Calculated properties

rhombohedral YBi3Te6 (R-3m, No. 166), temperature: 900, bands: hse06, carriers: holes, doping: 19 | perturbation theory (r²SCAN) | AMSET input high-frequency relative permittivity: 15.8
pyrite-type ZnSe2 (Pa-3, No. 205), temperature: 600, bands: hse06, carriers: electrons, doping: 19 | perturbation theory (r²SCAN) | AMSET input high-frequency relative permittivity: 10.3
tetragonal CaSn4Te5 (I4/m, No. 87), temperature: 600, bands: hse06, carriers: holes, doping: 19 | perturbation theory (r²SCAN) | AMSET input high-frequency relative permittivity: 30.3
anti-La2O3-type Mg3Sb2, temperature: 900, bands: hse06, carriers: holes, doping: 19 | perturbation theory (r²SCAN) | AMSET input high-frequency relative permittivity: 11.3
chalcopyrite CuInTe2, temperature: 300, bands: hse06, carriers: holes, doping: 19 | perturbation theory (r²SCAN) | AMSET input high-frequency relative permittivity: 11.8
Ge2As3P (Cm), temperature: 900, bands: hse06, carriers: holes, doping: 19 | perturbation theory (r²SCAN) | AMSET input high-frequency relative permittivity: 12.3
tetragonal Cs4HgGa12Sb6P4 (I-42m, No. 121) | perturbation theory (r²SCAN) | AMSET input high-frequency relative permittivity: 14.8
hexagonal Hg3Zn4Se7 (P63, No. 173), temperature: 900, bands: hse06, carriers: electrons, doping: 19 | perturbation theory (r²SCAN) | AMSET input high-frequency relative permittivity: 8.2
MgZn4O5 (P3m1) | perturbation theory (r²SCAN) | AMSET input high-frequency relative permittivity: 4.0
Cd2Se3S (P21), temperature: 600, bands: hse06, carriers: holes, doping: 19 | perturbation theory (r²SCAN) | AMSET input high-frequency relative permittivity: 8.3
ZnAl2SnSb4 (I-42m), temperature: 600, bands: hse06, carriers: holes, doping: 19 | perturbation theory (r²SCAN) | AMSET input high-frequency relative permittivity: 13.0
trigonal BiGeTe3 (P-31m, No. 162), temperature: 900, bands: hse06, carriers: holes, doping: 19 | perturbation theory (r²SCAN) | AMSET input high-frequency relative permittivity: 14.8
rhombohedral BiCd2SbI4 (R3m, No. 160), temperature: 600, bands: hse06, carriers: electrons, doping: 19 | perturbation theory (r²SCAN) | AMSET input high-frequency relative permittivity: 7.3
monoclinic Te5S (C2, No. 5), temperature: 300, bands: hse06, carriers: holes, doping: 19 | perturbation theory (r²SCAN) | AMSET input high-frequency relative permittivity: 23.5
orthorhombic ordered Hg0.5Zn0.5Se (Pna21, No. 33), temperature: 900, bands: hse06, carriers: electrons, doping: 19 | perturbation theory (r²SCAN) | AMSET input high-frequency relative permittivity: 8.6
hexagonal antiperovskite Ba3SbN (P63/mmc), temperature: 600, bands: hse06, carriers: holes, doping: 19 | perturbation theory (r²SCAN) | AMSET input high-frequency relative permittivity: 9.0
rhombohedral Sb2TeSe2 (R3m, No. 160), temperature: 600, bands: hse06, carriers: electrons, doping: 19 | perturbation theory (r²SCAN) | AMSET input high-frequency relative permittivity: 25.7
orthorhombic ordered K0.5Na0.5GaBiSb3 (Pmn21, No. 31), temperature: 600, bands: hse06, carriers: electrons, doping: 19 | perturbation theory (r²SCAN) | AMSET input high-frequency relative permittivity: 14.4
RuP4 (P21/c), temperature: 600, bands: hse06, carriers: holes, doping: 19 | perturbation theory (r²SCAN) | AMSET input high-frequency relative permittivity: 15.6
rhombohedral MgSb2Te4 (R-3m, No. 166), temperature: 600, bands: hse06, carriers: holes, doping: 19 | perturbation theory (r²SCAN) | AMSET input high-frequency relative permittivity: 20.0
rhombohedral ordered Hg0.125Cd0.875S2 (R-3, No. 148), temperature: 900, bands: hse06, carriers: electrons, doping: 19 | perturbation theory (r²SCAN) | AMSET input high-frequency relative permittivity: 7.1
CsNi2CoO6 (P-31m), temperature: 600, bands: hse06, carriers: electrons, doping: 19 | perturbation theory (r²SCAN+U) | AMSET input high-frequency relative permittivity: 5.7
tetragonal Cu2HgSiTe4 (I-42m, No. 121), temperature: 600, bands: hse06, carriers: holes, doping: 19 | perturbation theory (r²SCAN) | AMSET input high-frequency relative permittivity: 13.6
monoclinic BiScTe3 (C2/c, No. 15), temperature: 600, bands: hse06, carriers: holes, doping: 19 | perturbation theory (r²SCAN) | AMSET input high-frequency relative permittivity: 14.6
rhombohedral MgTe (R-3m, No. 166), temperature: 900, bands: hse06, carriers: electrons, doping: 19 | perturbation theory (r²SCAN) | AMSET input high-frequency relative permittivity: 7.6
MgZnTe3 (Pnma), temperature: 600, bands: hse06, carriers: electrons, doping: 19 | perturbation theory (r²SCAN) | AMSET input high-frequency relative permittivity: 8.7
chalcopyrite ZnSiSb2, temperature: 600, bands: hse06, carriers: electrons, doping: 19 | perturbation theory (r²SCAN) | AMSET input high-frequency relative permittivity: 14.4
monoclinic AgIn(SeO4)2 (C2/m, No. 12) | perturbation theory (r²SCAN) | AMSET input high-frequency relative permittivity: 3.3
rhombohedral Mg3As2Te2Se4 (R-3m, No. 166), temperature: 600, bands: hse06, carriers: electrons, doping: 19 | perturbation theory (r²SCAN) | AMSET input high-frequency relative permittivity: 13.3
monoclinic ordered NaGa0.5Al0.5Sn2 (P21, No. 4), temperature: 900, bands: hse06, carriers: electrons, doping: 19 | perturbation theory (r²SCAN) | AMSET input high-frequency relative permittivity: 19.6
monoclinic AuAsTe (C2/c, No. 15), temperature: 600, bands: hse06, carriers: electrons, doping: 19 | perturbation theory (r²SCAN) | AMSET input high-frequency relative permittivity: 30.1
tetragonal AgCd2GaTe4 (I-42m, No. 121), temperature: 300, bands: hse06, carriers: electrons, doping: 19 | perturbation theory (r²SCAN) | AMSET input high-frequency relative permittivity: 8.5